First-principles data

Lu3TaO7 (space group C2221) by PBE0 => cell volume per atom 13 A^3/atom
Au4Sb2O5 (space group Pnna) by HSE06 => cell volume per atom 17 A^3/atom
Sr4Ca11VO16 (space group I4/mmm) by r2SCAN => cell volume per atom 14 A^3/atom
Tl2HgSiTe4 (space group I-42m) by r2SCAN => cell volume per atom 33 A^3/atom
Pt9Ag17P (space group R3m), NM calculation by r2SCAN => cell volume per atom 17 A^3/atom
SrRh2Ge2 (space group I4/mmm) by r2SCAN => cell volume per atom 19 A^3/atom
Ag6SnO4(SO4) (space group I41/amd) by r2SCAN => cell volume per atom 15 A^3/atom
LaLu15Zr16O56 (space group C2) by r2SCAN => cell volume per atom 16 A^3/atom